Relaxed structures from a DFT study of an ordered monolayer of the sulfonic acid C12H26O3S (R-SO3H → RSO3* + H*, R = dodecyl, H* on a surface anion) on bare α-Al2O3(1-102)

They can include metastable forms, forms that only their symmetry keeps from distorting, and reference structures, such as a clean host or a free molecule. Many lattices were held, and may come from another functional. Learned potentials proposed many of the starting structures, and made any amorphous part.

A slab (12 Al, 12 C, 26 H, 21 O and 1 S atoms), relaxed in rev-vdW-DF2 with the first 10 atoms held:
72
Lattice="4.1846 -2.2544 0 2.4292 4.5089 0 0 0 48" pbc="T T F"
O 1.942 0.214 1
O 2.412 2.869 1
Al 1.066 1.7 1.405
Al 4.136 2.955 1.405
O 3.613 -1.349 1.92
O 4.373 1.151 1.92
Al 2.884 0.315 2.686
Al 6.163 1.457 2.686
O 1.775 1.754 3.135
O 3.791 3.577 3.135
O 3.475 -0.101 4.425
O 5.489 1.717 4.43
Al 5.284 -0.201 4.821
Al 4.413 3.182 4.817
O 1.232 0.346 5.536
O 2.913 2.348 5.55
Al 3.033 0.645 6.26
Al 2.169 4.016 6.257
O 2.842 -1.283 6.598
O 4.849 0.536 6.631
O 2.334 0.881 7.979
O 2.766 3.646 7.957
Al 2.146 -1.012 8.293
Al 5.442 0.099 8.374
O 3.902 -0.704 9.145
O 4.675 1.824 9.07
Al 3.164 1.009 9.802
Al 6.439 2.017 9.791
O 2.151 2.455 10.032
O 1.652 -0.152 10.212
H 1.75 -0.585 11.094
O 3.882 0.874 11.596
O 5.874 2.358 11.583
S 4.684 1.881 12.344
O 3.915 3.034 12.79
H 1.697 2.438 13.407
C 5.288 1.03 13.785
H 0.273 0.185 13.98
H 4.387 0.653 14.299
C 6.118 1.994 14.631
H 5.475 2.817 14.99
H 3.143 2.66 15.472
H 1.956 0.304 15.68
C 2.628 3.577 15.817
C 1.216 0.016 16.453
H 1.885 3.252 16.571
H 0.708 0.956 16.744
H 3.723 0.659 17.426
H 4.864 2.998 17.39
C 1.949 -0.555 17.665
C 2.997 0.407 18.225
H 2.51 1.364 18.495
H 3.648 3.701 18.459
H 4.237 -1.096 19.171
H 5.524 1.076 19.189
C 3.75 -0.139 19.438
C 4.796 0.83 19.988
H 3.025 -0.387 20.238
H 4.308 1.788 20.252
H 1.849 1.585 20.942
H 3.14 3.751 20.989
C 5.542 0.287 21.207
C 2.396 3.508 21.773
H 4.81 0.036 21.999
H 6.09 2.213 22.026
H 2.472 -0.294 22.837
H 3.62 2.017 22.75
C 3.118 2.968 23.009
C 1.706 -0.559 23.586
H 2.369 2.714 23.782
H 1.219 0.379 23.899
H 2.226 -0.978 24.462

A slab (12 Al, 12 C, 26 H, 21 O and 1 S atoms), relaxed in rev-vdW-DF2 with the first 10 atoms held:
72
Lattice="4.1846 -2.2544 0 2.4292 4.5089 0 0 0 48" pbc="T T F"
O 1.942 0.214 1
O 2.412 2.869 1
Al 1.066 1.7 1.405
Al 4.136 2.955 1.405
O 3.613 -1.349 1.92
O 4.373 1.151 1.92
Al 2.884 0.315 2.686
Al 6.163 1.457 2.686
O 1.775 1.754 3.135
O 3.791 3.577 3.135
O 3.475 -0.101 4.426
O 5.489 1.717 4.43
Al 5.285 -0.202 4.82
Al 4.412 3.181 4.816
O 1.233 0.345 5.537
O 2.913 2.348 5.549
Al 3.034 0.645 6.258
Al 2.17 4.015 6.257
O 2.843 -1.283 6.599
O 4.849 0.534 6.63
O 2.342 0.88 7.979
O 2.763 3.643 7.956
Al 2.145 -1.007 8.29
Al 5.442 0.096 8.369
O 4.672 1.822 9.07
O 3.914 -0.715 9.158
Al 3.171 1.014 9.818
Al 6.439 2.007 9.803
O 2.137 2.448 10.031
O 1.672 -0.201 10.198
H 1.95 -0.84 10.89
O 3.775 0.924 11.625
O 5.784 2.355 11.573
S 4.934 1.425 12.42
O 1.462 2.625 13.095
H 3.828 3.382 13.104
C 4.314 2.556 13.647
H 3.837 -1.062 13.939
H 3.527 2.015 14.192
C 3.009 -1.458 14.552
H 2.108 0.479 14.907
H 5.844 2.203 15.134
C 2.511 -0.365 15.5
H 4.469 0.492 15.832
H 1.661 -0.744 16.101
C 3.612 0.133 16.435
H 2.746 2.085 16.795
H 4.005 -0.718 17.027
C 3.148 1.236 17.383
H 5.097 2.118 17.703
H 2.298 0.867 17.99
C 4.254 1.735 18.311
H 3.374 3.673 18.71
H 4.665 0.882 18.885
C 3.791 2.82 19.281
H 3.306 -0.79 19.591
H 2.954 2.432 19.893
C 2.475 -1.192 20.203
H 1.588 0.733 20.647
H 5.331 2.457 20.757
C 2.013 -0.129 21.198
H 3.95 0.784 21.519
H 1.182 -0.535 21.807
C 3.128 0.354 22.125
H 2.225 2.255 22.623
H 3.568 -0.513 22.653
C 2.662 1.386 23.152
H 4.614 2.294 23.505
H 1.838 0.953 23.75
C 3.783 1.852 24.08
H 4.194 1.007 24.658
H 3.43 2.611 24.797

A slab (12 Al, 12 C, 26 H, 21 O and 1 S atoms), relaxed in rev-vdW-DF2 with the first 10 atoms held:
72
Lattice="4.1846 -2.2544 0 2.4292 4.5089 0 0 0 48" pbc="T T F"
O 1.942 0.214 1
O 2.412 2.869 1
Al 1.066 1.7 1.405
Al 4.136 2.955 1.405
O 3.613 -1.349 1.92
O 4.373 1.151 1.92
Al 2.884 0.315 2.686
Al 6.163 1.457 2.686
O 1.775 1.754 3.135
O 3.791 3.577 3.135
O 3.472 -0.104 4.429
O 5.491 1.722 4.427
Al 5.288 -0.2 4.816
Al 4.411 3.179 4.821
O 1.231 0.344 5.545
O 2.913 2.349 5.542
Al 3.032 0.638 6.255
Al 2.171 4.021 6.259
O 2.842 -1.285 6.634
O 4.853 0.538 6.598
O 2.382 0.918 7.952
O 2.751 3.583 7.984
Al 1.276 2.366 8.289
Al 2.14 -1.013 8.375
O 4 -0.71 9.123
O 4.725 1.77 9.098
Al 3.208 0.872 9.808
Al 2.381 4.327 9.809
O 1.73 -0.221 10.082
O 2.17 2.395 10.113
H 1.559 2.147 10.838
O 3.891 1.004 11.597
O 5.98 2.339 11.584
S 4.947 1.666 12.439
H 1.53 -0.756 12.646
O 5.507 0.684 13.342
C 4.245 2.982 13.381
H 3.336 2.571 13.838
H 3.736 -0.683 13.921
C 2.814 -1.02 14.419
H 1.89 0.937 14.549
H 5.523 2.663 15.096
C 2.218 0.133 15.231
H 4.128 1.019 15.711
H 1.307 -0.211 15.756
C 3.219 0.685 16.244
H 2.319 2.648 16.423
H 3.555 -0.131 16.914
C 2.668 1.833 17.088
H 4.583 2.733 17.524
H 1.769 1.491 17.637
C 3.693 2.379 18.079
H 0.366 -0.173 18.321
H 4.055 1.554 18.724
C 3.163 3.509 18.96
H 2.654 -0.094 19.365
H 2.28 3.152 19.525
C 1.782 -0.468 19.935
H 0.877 1.475 20.249
H 4.596 3.203 20.549
C 1.265 0.634 20.857
H 3.181 1.56 21.248
H 0.398 0.256 21.432
C 2.329 1.15 21.825
H 5.583 0.807 22.216
H 2.741 0.3 22.403
C 1.812 2.213 22.793
H 3.742 3.145 23.203
H 5.148 -0.458 23.368
C 2.889 2.715 23.754
H 3.28 1.892 24.375
H 2.502 3.493 24.432

A slab (36 Al, 24 C, 52 H, 60 O and 2 S atoms), relaxed in rev-vdW-DF2 with the first 30 atoms held:
174
Lattice="-5.94 9.0178 0 -6.6137 -2.2544 0 0 0 48" pbc="T T F"
O -4.201 0.615 1
O -2.243 2.468 1
O -8.386 2.869 1
O -6.427 4.723 1
O -10.612 6.977 1
O -5.957 7.378 1
Al -5.548 -0.554 1.405
Al -2.478 0.701 1.405
Al -6.662 2.955 1.405
Al -3.119 3.955 1.405
Al -10.847 5.209 1.405
Al -7.303 6.209 1.405
O -7.185 -1.349 1.92
O -6.425 1.151 1.92
O -4.756 3.16 1.92
O -8.941 5.415 1.92
O -3.996 5.66 1.92
O -8.181 7.914 1.92
Al -7.914 0.315 2.686
Al -4.635 1.457 2.686
Al -8.82 3.712 2.686
Al -5.485 4.824 2.686
Al -9.669 7.078 2.686
Al -6.391 8.221 2.686
O -4.839 -0.501 3.135
O -2.823 1.323 3.135
O -9.023 1.754 3.135
O -7.008 3.577 3.135
O -11.192 5.831 3.135
O -6.594 6.263 3.135
O -7.328 -0.106 4.424
O -5.31 1.724 4.426
O -9.493 3.978 4.427
O -4.897 4.403 4.431
O -9.076 6.658 4.434
O -7.064 8.481 4.429
Al -5.514 -0.21 4.81
Al -2.201 0.919 4.816
Al -6.39 3.186 4.822
Al -3.084 4.323 4.816
Al -10.574 5.432 4.822
Al -7.259 6.561 4.825
O -3.704 0.094 5.533
O -7.888 2.355 5.537
O -2.955 2.604 5.539
O -7.136 4.85 5.546
O -5.454 6.852 5.536
O -11.322 7.107 5.541
Al -7.783 0.649 6.239
Al -4.449 1.77 6.226
Al -9.502 7.396 6.248
Al -8.621 4.025 6.274
Al -5.335 5.149 6.266
Al -6.201 8.517 6.262
O -5.964 0.548 6.58
O -1.345 0.971 6.62
O -5.525 3.217 6.642
O -3.513 5.053 6.608
O -9.715 5.48 6.64
O -7.692 7.303 6.634
O -4.251 -1.299 7.932
O -3.855 1.293 7.946
O -8.409 0.927 7.951
O -8.038 3.586 7.99
O -5.981 5.419 7.955
O -5.601 8.122 7.953
Al -5.405 0.095 8.242
Al -9.521 2.395 8.315
Al -2 1.223 8.356
Al -6.226 3.542 8.397
Al -10.435 5.697 8.38
Al -7.021 6.877 8.392
O -6.809 -0.733 9.093
O -1.904 -0.467 9.147
O -6.036 1.753 9.146
O -4.377 3.797 9.129
O -10.239 4.013 9.133
O -8.566 6.063 9.114
Al -4.191 2.047 9.607
Al -9.396 7.665 9.62
Al -7.605 0.858 9.797
Al -8.409 4.36 9.867
Al -5.223 5.459 9.91
Al -5.979 8.775 9.887
O -2.486 2.056 10.051
O -8.582 2.398 10.146
O -6.635 4.274 10.101
O -10.794 6.59 10.077
O -6.166 6.968 10.125
O -4.318 0.193 10.249
H -9.288 2.175 10.795
H -4.805 0.005 11.084
O -0.626 0.421 11.624
O -6.954 0.633 11.553
O -9.101 4.662 11.63
O -4.254 5.184 11.569
H -11.643 5.49 12.347
S -6.792 -0.618 12.369
S -10.035 3.835 12.461
H -2.962 2.623 12.667
O -5.416 -0.709 12.84
H -3.115 0.916 13.15
C -11.202 4.943 13.193
H -6.074 5.631 13.363
C -2.755 1.906 13.479
O -9.362 3.061 13.476
H -7.216 7.822 13.582
C -1.256 1.859 13.76
H -5.301 3.038 13.821
H -10.617 5.651 13.804
C -5.635 6.422 13.997
H -7.519 0.566 14.173
H -5.362 1.378 14.443
H -0.993 1.057 14.467
C -6.745 7.36 14.469
H -3.513 -1.057 14.702
C -4.989 2.394 14.667
C -3.465 2.357 14.761
H -8.21 5.793 14.767
H -5.154 5.925 14.859
H -3.096 3.363 15.026
H -7.557 3.392 15.142
H -6.296 8.181 15.063
C -7.821 6.676 15.311
H -3.18 1.682 15.591
C -8.969 7.632 15.642
H -5.715 -0.749 15.853
H -7.456 1.787 15.866
C -7.137 2.839 16.001
C -5.613 2.904 15.969
H -2.612 -0.471 16.11
H -5.283 3.946 16.146
H -10.417 6.099 16.155
H -7.372 6.29 16.246
H -9.689 3.814 16.474
C -10.028 7.048 16.576
C -5.251 -1.009 16.824
H -5.211 2.313 16.816
H -1.307 1.945 17.046
H -4.857 -0.057 17.23
H -2.947 4.454 17.176
C -9.269 3.254 17.334
C -7.745 3.362 17.302
H -6.032 8.754 17.371
H -7.445 4.415 17.453
H -9.559 6.777 17.542
C -6.312 -1.563 17.773
H -5.233 6.405 17.781
C -7.473 -0.599 18.017
H -3.498 2.416 18.211
H -7.32 2.8 18.159
H -2.368 0.167 18.462
H -7.082 0.339 18.458
H -5.082 4.815 18.54
C -9.897 3.761 18.632
H -5.839 -1.818 18.741
C -4.806 5.88 18.659
H -9.622 4.822 18.786
C -1.954 1.087 18.921
H -7.406 6.829 19.06
C -3.09 2.077 19.181
H -9.466 3.208 19.489
H -4.654 0.603 19.562
H -2.679 2.981 19.668
H -1.511 0.77 19.885
H -7.285 5.256 19.882
C -6.971 6.311 19.933
C -5.447 6.431 19.933
C -4.217 1.499 20.036
H -5.156 7.491 20.055
H -5.029 2.229 20.183
H -5.032 5.899 20.808
H -7.418 6.752 20.838
H -3.849 1.2 21.031

A slab (36 Al, 24 C, 52 H, 60 O and 2 S atoms), relaxed in rev-vdW-DF2 with the first 30 atoms held:
174
Lattice="12.5537 -6.7633 0 2.4292 4.5089 0 0 0 48" pbc="T T F"
O 10.311 -4.295 1
O 6.126 -2.041 1
O 10.781 -1.64 1
O 1.942 0.214 1
O 6.597 0.615 1
O 2.412 2.869 1
Al 9.435 -2.809 1.405
Al 12.505 -1.554 1.405
Al 5.251 -0.554 1.405
Al 8.32 0.701 1.405
Al 1.066 1.7 1.405
Al 4.136 2.955 1.405
O 11.982 -5.858 1.92
O 7.798 -3.603 1.92
O 12.742 -3.358 1.92
O 3.613 -1.349 1.92
O 8.558 -1.104 1.92
O 4.373 1.151 1.92
Al 11.253 -4.194 2.686
Al 14.532 -3.052 2.686
Al 7.069 -1.94 2.686
Al 10.348 -0.797 2.686
Al 2.884 0.315 2.686
Al 6.163 1.457 2.686
O 10.144 -2.755 3.135
O 12.16 -0.932 3.135
O 5.96 -0.501 3.135
O 7.975 1.322 3.135
O 1.775 1.754 3.135
O 3.791 3.577 3.135
O 11.836 -4.613 4.428
O 13.853 -2.789 4.425
O 7.661 -2.354 4.429
O 9.673 -0.536 4.431
O 3.481 -0.108 4.43
O 5.494 1.722 4.432
Al 13.648 -4.711 4.824
Al 9.478 -2.459 4.817
Al 12.78 -1.33 4.823
Al 5.291 -0.2 4.818
Al 8.607 0.925 4.813
Al 4.396 3.182 4.821
O 9.592 -4.162 5.542
O 11.271 -2.161 5.545
O 5.431 -1.905 5.546
O 7.108 0.101 5.544
O 1.225 0.337 5.524
O 2.91 2.34 5.525
Al 7.224 -1.6 6.247
Al 3.035 0.639 6.232
Al 6.35 1.774 6.236
Al 11.399 -3.878 6.275
Al 14.705 -2.74 6.251
Al 10.555 -0.506 6.261
O 11.182 -5.796 6.623
O 13.211 -3.973 6.61
O 7.057 -3.534 6.614
O 9.027 -1.7 6.629
O 2.838 -1.287 6.625
O 4.87 0.533 6.626
O 2.354 0.92 7.902
O 7.011 1.376 7.928
O 2.731 3.609 7.928
O 10.724 -3.592 7.958
O 6.563 -1.353 8.002
O 11.103 -0.916 7.998
Al 6.408 -3.263 8.301
Al 9.656 -2.154 8.32
Al 2.068 -0.995 8.34
Al 10.521 -5.544 8.398
Al 13.815 -4.359 8.366
Al 5.461 0.096 8.355
O 12.334 -5.262 9.094
O 3.979 -0.711 9.119
O 8.93 -0.409 9.144
O 4.705 1.786 9.078
O 8.131 -2.899 9.184
O 13.05 -2.747 9.155
Al 3.079 0.962 9.626
Al 6.506 2.032 9.599
Al 7.378 -1.189 9.842
Al 10.758 -0.174 9.824
Al 11.58 -3.691 9.866
Al 2.383 4.267 9.902
O 10.065 -4.725 10.072
O 1.767 -0.232 10.061
O 6.38 0.28 10.077
O 2.214 2.431 10.08
O 5.836 -2.331 10.232
O 10.543 -2.114 10.162
H 9.885 -2.32 10.86
H 5.862 -2.781 11.122
O 11.998 -6.441 11.612
O 12.123 -3.954 11.649
O 10.149 0.154 11.625
O 8.204 -1.35 11.655
H 1.899 1.635 12.055
S 8.904 -0.216 12.367
S 12.192 -5.22 12.454
O 8.045 0.939 12.596
H 3.736 0.044 13.009
C 1.334 1.487 12.991
H 1.379 -0.669 13.122
H 11.22 -1.734 13.152
O 11.29 -5.22 13.579
H 1.474 2.383 13.616
C 1.695 0.201 13.725
H 10.055 -2.863 13.88
C 10.513 -1.864 13.99
C 9.448 -0.773 13.961
C 3.205 0.124 13.979
H 5.63 -1.334 14.187
H 9.839 0.169 14.386
H 3.551 1.069 14.441
H 5.679 2.513 14.433
H 12.888 -2.94 14.503
H 8.526 -1.03 14.507
H 1.15 0.154 14.687
C 3.6 -1.045 14.881
C 5.104 -1.132 15.14
C 11.306 -1.759 15.303
H 11.835 -0.788 15.302
C 12.325 -2.884 15.449
H 7.502 -2.554 15.514
H 5.47 -0.149 15.499
H 11.799 -3.849 15.557
H 2.254 2.755 15.723
H 3.07 -0.941 15.849
H 7.531 1.319 15.818
C 5.47 -2.205 16.168
H 10.616 -1.752 16.168
H 13.897 -1.774 16.435
C 6.969 -2.291 16.45
C 13.32 -2.707 16.594
H 7.343 -1.288 16.739
C 1.727 2.869 16.691
H 1.139 1.939 16.826
H 9.375 -3.627 16.854
H 4.186 1.621 16.885
H 4.937 -1.995 17.116
H 9.414 0.206 17.254
C 7.35 -3.296 17.537
H 12.783 -2.587 17.554
H 3.37 3.891 17.661
C 8.856 -3.352 17.793
C 2.766 2.973 17.805
C 3.693 1.757 17.867
H 3.085 0.845 18.031
H 11.279 -4.604 18.15
H 9.217 -2.338 18.055
H 6.135 0.431 18.08
H 6.826 -3.031 18.474
H 11.345 -0.836 18.636
H 5.392 2.745 18.769
H 2.255 3.094 18.78
C 9.272 -4.327 18.893
C 4.759 1.855 18.958
C 10.786 -4.359 19.109
C 5.649 0.616 19.059
H 8.097 -0.744 19.309
H 5.018 -0.272 19.26
H 11.132 -3.344 19.381
H 8.767 -4.055 19.841
H 13.319 -1.867 19.933
H 7.359 1.607 19.926
H 4.269 2.032 19.935
C 6.722 0.729 20.143
C 11.227 -5.356 20.18
H 12.324 -5.384 20.281
C 7.591 -0.522 20.263
H 6.983 -1.402 20.532
H 8.37 -0.405 21.033
H 6.236 0.94 21.113
H 10.806 -5.095 21.164

A slab (36 Al, 24 C, 52 H, 60 O and 2 S atoms), relaxed in rev-vdW-DF2 with the first 30 atoms held:
174
Lattice="-5.94 9.0178 0 -6.6137 -2.2544 0 0 0 48" pbc="T T F"
O -4.201 0.615 1
O -2.243 2.468 1
O -8.386 2.869 1
O -6.427 4.723 1
O -10.612 6.977 1
O -5.957 7.378 1
Al -5.548 -0.554 1.405
Al -2.478 0.701 1.405
Al -6.662 2.955 1.405
Al -3.119 3.955 1.405
Al -10.847 5.209 1.405
Al -7.303 6.209 1.405
O -7.185 -1.349 1.92
O -6.425 1.151 1.92
O -4.756 3.16 1.92
O -8.941 5.415 1.92
O -3.996 5.66 1.92
O -8.181 7.914 1.92
Al -7.914 0.315 2.686
Al -4.635 1.457 2.686
Al -8.82 3.712 2.686
Al -5.485 4.824 2.686
Al -9.669 7.078 2.686
Al -6.391 8.221 2.686
O -4.839 -0.501 3.135
O -2.823 1.323 3.135
O -9.023 1.754 3.135
O -7.008 3.577 3.135
O -11.192 5.831 3.135
O -6.594 6.263 3.135
O -7.328 -0.107 4.424
O -5.312 1.721 4.426
O -9.494 3.98 4.432
O -4.895 4.406 4.433
O -9.075 6.66 4.431
O -7.064 8.478 4.43
Al -5.518 -0.209 4.81
Al -2.201 0.919 4.816
Al -6.389 3.188 4.82
Al -3.083 4.32 4.821
Al -10.576 5.435 4.824
Al -7.259 6.558 4.826
O -3.705 0.093 5.531
O -7.886 2.354 5.535
O -2.957 2.599 5.53
O -5.454 6.851 5.548
O -11.326 7.109 5.537
O -7.129 4.853 5.551
Al -7.785 0.645 6.235
Al -4.442 1.757 6.225
Al -9.505 7.401 6.242
Al -8.628 4.03 6.269
Al -5.327 5.154 6.282
Al -6.209 8.522 6.258
O -5.965 0.551 6.592
O -1.35 0.967 6.617
O -5.516 3.215 6.624
O -3.508 5.049 6.631
O -9.72 5.493 6.627
O -7.698 7.298 6.635
O -4.258 -1.302 7.934
O -8.42 0.908 7.931
O -3.862 1.297 7.946
O -5.618 8.128 7.945
O -8.008 3.638 7.959
O -6.004 5.394 8.011
Al -5.424 0.102 8.273
Al -6.217 3.498 8.328
Al -1.988 1.241 8.369
Al -9.479 2.371 8.369
Al -10.452 5.747 8.351
Al -7.046 6.893 8.397
O -6.825 -0.715 9.12
O -1.917 -0.466 9.149
O -4.434 3.809 9.132
O -10.269 4.056 9.066
O -8.568 6.046 9.133
O -6.039 1.789 9.172
Al -4.184 2.058 9.599
Al -9.401 7.662 9.633
Al -8.539 4.286 9.833
Al -5.15 5.535 9.842
Al -7.697 0.939 9.858
Al -5.992 8.788 9.908
O -8.59 2.459 10.046
O -2.498 2.041 10.052
O -10.805 6.593 10.079
O -6.18 6.972 10.106
O -4.342 0.192 10.232
O -6.67 4.31 10.215
H -6.534 3.701 10.968
H -4.847 0.01 11.058
O -4.401 5.257 11.543
O -6.974 0.645 11.579
O -9.112 4.612 11.611
O -0.625 0.419 11.652
S -6.804 -0.609 12.39
S -10.042 3.747 12.418
H -2.956 2.629 12.679
H -11.128 5.804 12.718
H -6.447 6.651 12.804
O -5.427 -0.686 12.858
H -3.137 0.918 13.16
O -9.364 2.86 13.33
C -11.042 4.899 13.339
C -2.77 1.905 13.49
C -5.795 6.559 13.69
C -1.273 1.845 13.782
H -5.224 3.159 13.751
H -5.705 5.48 13.908
H -8.363 7.644 14.034
H -7.538 0.546 14.213
H -10.44 5.137 14.232
H -5.458 1.542 14.438
H -1.011 1.034 14.478
C -4.995 2.527 14.633
C -3.482 2.366 14.767
H -8.234 6.094 14.872
C -7.94 7.159 14.937
C -6.417 7.267 14.897
H -6.126 8.334 14.89
H -7.455 3.83 14.985
H -3.054 3.34 15.065
H -4.468 -0.621 15.28
H -3.267 1.659 15.591
H -7.57 2.268 15.783
H -5.985 6.852 15.828
C -5.598 3.159 15.89
C -7.121 3.276 15.882
H -5.155 4.166 16.029
H -10.477 6.818 16.063
C -4.132 -1.175 16.177
C -8.546 7.786 16.193
H -2.208 -0.204 16.315
H -9.547 4.641 16.327
H -6.539 0.187 16.498
H -5.285 2.571 16.775
H -9.633 3.034 17.052
C -7.668 3.942 17.146
H -8.201 7.228 17.085
H -6.689 -1.431 17.201
C -9.194 4.042 17.189
H -7.233 4.957 17.24
C -4.731 -0.537 17.43
C -6.255 -0.426 17.375
H -4.298 0.473 17.57
H -2.072 3.137 17.67
H -11.578 5.459 17.721
H -7.317 3.381 18.034
H -4.434 -1.121 18.323
H -5.093 6.056 18.326
H -2.218 1.533 18.399
C -9.722 4.653 18.488
C -11.244 4.787 18.535
C -6.878 0.181 18.632
C -1.788 2.541 18.559
H -9.265 5.651 18.637
H -6.451 1.188 18.802
H -4.241 3.861 18.838
H -7.034 8.387 19.107
H -9.384 4.035 19.343
H -6.593 -0.426 19.513
H -4.398 2.278 19.63
C -3.936 3.275 19.72
H -7.165 6.725 19.726
C -2.414 3.164 19.807
C -5.159 7.569 19.869
C -6.682 7.702 19.896
H -8.588 1.912 19.968
H -11.308 6.297 20.08
H -4.363 3.762 20.611
H -2.133 2.563 20.692
H -4.829 6.895 20.681
H -7.041 8.09 20.862
